Computed values

With r2SCAN+rVV10 with PBEsol's Born charges and ε∞, we obtain for the RP-type layered perovskite Sr₂TiO₄ ((001) film clamped to the lattice of SrRuO3, space group I4/mmm, the ideal Ruddlesden-Popper cell's axes a ≤ b, single domain at 0 K and fixed strain) (remark: this method missed its lab check) an out-of-plane dielectric constant between fields of ±1 MV/cm of 18.0, an out-of-plane induced polarization at 1 MV/cm of 1.51 μC/cm² and an energy density ∫E dP on charging to 1 MV/cm along the surface normal of 0.75 J/cm³. With LDA, we obtain for KTaO₃ (perovskite) ((001) film at +3% biaxial strain, space group Amm2, pseudocubic axes a ≤ b, single domain at 0 K and fixed strain) (remark: the same calculation in r2SCAN+rVV10 missed its lab check; the cell is polar, so this may be a frozen ferroelectric's response; the soft mode is very sensitive to the pseudopotentials) an out-of-plane dielectric constant between fields of ±1 MV/cm of 33.2, an out-of-plane induced polarization at 1 MV/cm of 2.85 μC/cm² and an energy density ∫E dP on charging to 1 MV/cm along the surface normal of 1.43 J/cm³. With LDA, we obtain for SrTiO₃ (perovskite) with vacancy concentrations of 1/4 V_Sr and 1/4 V_O per formula unit (lowest arrangement found, stress-free, space group Cm, pseudocubic axes a ≤ b ≤ c, single domain at 0 K and fixed strain) (remark: the same calculation in r2SCAN+rVV10 missed its lab check; functionals disagree on whether it's polar; the cell is polar, so this may be a frozen ferroelectric's response; omits the quantum motion that keeps real SrTiO3 non-polar) a c-axis relative permittivity between −1 and +1 MV/cm of 97.5, an induced polarization along c at 1 MV/cm of 8.54 μC/cm² and an energy-storage density W at E = 1 MV/cm (E ∥ c) of 2.78 J/cm³. With LDA, we obtain for the RP-type layered perovskite Ba₂TiO₄ (stress-free, space group I4/mmm, the ideal Ruddlesden-Popper cell's axes a ≤ b, single domain at 0 K and fixed strain) (remark: the same calculation in r2SCAN+rVV10 missed its lab check; functionals give different space groups) a differential permittivity along b averaged over fields from −1 to +1 MV/cm of 128, an electric-field-induced polarisation in the b direction under 1 MV/cm of 11.21 μC/cm² and an energy-storage density W at E = 1 MV/cm (E ∥ b) of 3.89 J/cm³. With r2SCAN+rVV10 with PBEsol's Born charges and ε∞, we obtain for rock-salt MgO with 2 Be for Mg in 16 formula units (one quasi-random cell, (001) film at +1% biaxial strain, space group P1, pseudocubic axes a ≤ b, single domain at 0 K and fixed strain) (remark: not checked against measurements; r2SCAN+rVV10 misses the rise in permittivity seen in real (Be,Mg)O films) an out-of-plane dielectric constant between fields of ±1 MV/cm of 8.83, an induced OOP polarization at 1 MV/cm (dielectrically stiffer sense) of 0.69 μC/cm² and a capacitive energy density at 1 MV/cm (E ⊥ film plane, stiffer bias direction) of 0.34 J/cm³. Calculations on rutile-structured TiO₂ with 1 calcium substituted for titanium and 1 missing oxygen atom per 8 formula units (lowest arrangement found, stress-free, space group Cm, the ideal rutile cell's axes a ≤ b, single domain at 0 K and fixed strain) with LDA (remark: the same calculation in r2SCAN+rVV10 missed its lab check; undoped rutile TiO2 comes out much too soft) yield a c-axis relative permittivity between −1 and +1 MV/cm of 34.3, a field-induced polarization at 1 MV/cm along c (stiffer field polarity) of 2.94 μC/cm², an electrostatic energy density stored under a c-axis field of 1 MV/cm in the stiffer sense of 1.47 J/cm³, an induced polarization P_ind at E = 1 MV/cm (along c, softer polarity) of 2.95 μC/cm² and a volumetric energy density stored on charging to 1 MV/cm along c with the softer bias polarity of 1.48 J/cm³. With r2SCAN+rVV10 with PBEsol's Born charges and ε∞, we obtain for TiO₂ in the rutile structure with Al on 1 of the Ti sites and H on 1 of the interstitial sites in 8 formula units (lowest arrangement found, (110) film at 0% biaxial strain, space group P1, the ideal rutile cell's axes a ≤ b, single domain at 0 K and fixed strain) (remark: this method missed its lab check; seems to include a switch that may be irreversible; the cell is polar, so this may be a frozen ferroelectric's response; undoped rutile TiO2 comes out much too soft) an out-of-plane dielectric constant between fields of ±1 MV/cm of 137, an induced OOP polarization at 1 MV/cm (dielectrically stiffer sense) of 6.59 μC/cm² and a capacitive energy density at 1 MV/cm (E ⊥ film plane, stiffer bias direction) of 3.11 J/cm³. Calculations on (La, Sc) co-substituted perovskite SrTiO₃ (4 La on Sr sites and 4 Sc on Ti sites per 8 formula units) (one quasi-random cell, stress-free, space group P1, pseudocubic axes a ≤ b ≤ c, single domain at 0 K and fixed strain) with LDA (remark: the same calculation in r2SCAN+rVV10 missed its lab check; seems to include a switch that may be irreversible; the cell is polar, so this may be a frozen ferroelectric's response; omits the quantum motion that keeps real SrTiO3 non-polar) yield a differential permittivity along b averaged over fields from −1 to +1 MV/cm of 84.6, an induced polarisation along the b axis at 1 MV/cm, in the stiffer sense of 4.62 μC/cm², an energy stored per unit volume in a 1 MV/cm field along the stiffer of the ±b directions of 2.15 J/cm³, a b-axis polarisation at 1 MV/cm relative to zero field (softer sense) of 10.19 μC/cm² and an energy storage density at 1 MV/cm along b, in the softer direction of 4.38 J/cm³. With PBEsol, we obtain for rutile-structured TiO₂ with 2 aluminum substituted for titanium and 1 missing oxygen atom per 16 formula units (lowest arrangement found, (001) film at 0% biaxial strain, space group Cm, the ideal rutile cell's axes a ≤ b, single domain at 0 K and fixed strain) (remark: the same calculation in r2SCAN+rVV10 missed its lab check; functionals disagree on whether it's polar; seems to include a switch that may be irreversible; the cell is polar, so this may be a frozen ferroelectric's response; undoped rutile TiO2 comes out much too soft) an out-of-plane dielectric constant between fields of ±1 MV/cm of 271, an induced OOP polarization at 1 MV/cm (dielectrically stiffer sense) of 11.88 μC/cm² and a capacitive energy density at 1 MV/cm (E ⊥ film plane, stiffer bias direction) of 4.97 J/cm³. Calculations on anatase TiO₂:Zn (1 Zn replacing Ti, 1 O vacancy, 8-formula-unit cell) (lowest arrangement found, stress-free, space group Cm, the ideal anatase cell's axes a ≤ b, single domain at 0 K and fixed strain) with r2SCAN+rVV10 with PBEsol's Born charges and ε∞ (remark: this method missed its lab check; the field probably drives it into or near another form; the cell is polar, so this may be a frozen ferroelectric's response) yield a differential permittivity along b averaged over fields from −1 to +1 MV/cm of 70.6, an induced polarisation along the b axis at 1 MV/cm, in the stiffer sense of 3.66 μC/cm², an energy stored per unit volume in a 1 MV/cm field along the stiffer of the ±b directions of 1.70 J/cm³, a b-axis polarisation at 1 MV/cm relative to zero field (softer sense) of 8.66 μC/cm² and an energy storage density at 1 MV/cm along b, in the softer direction of 4.77 J/cm³. With r2SCAN+rVV10 with PBEsol's Born charges and ε∞, we obtain for a perovskite cell of 8 BaTiO₃ units with 7 of its barium atoms replaced by calcium (one quasi-random cell, stress-free, space group Pm, pseudocubic axes a ≤ b ≤ c, single domain at 0 K and fixed strain) (remark: this method missed its lab check; seems to include a switch that may be irreversible; the cell is polar, so this may be a frozen ferroelectric's response) a large-signal εr (E ∥ a, ±1 MV/cm) of 283, a P_ind along a at 1 MV/cm of 24.97 μC/cm² and a stored energy density ∫E dP from 0 to 1 MV/cm along a of 10.73 J/cm³. With r2SCAN+rVV10 with PBEsol's Born charges and ε∞, we obtain for the RP-type layered perovskite Sr₃Ti₂O₇ ((001) film at -1% biaxial strain, space group I4/mmm, the ideal Ruddlesden-Popper cell's axes a ≤ b, single domain at 0 K and fixed strain) (remark: this method missed its lab check) an out-of-plane dielectric constant between fields of ±1 MV/cm of 30.8, an out-of-plane induced polarization at 1 MV/cm of 2.64 μC/cm² and an energy density ∫E dP on charging to 1 MV/cm along the surface normal of 1.32 J/cm³.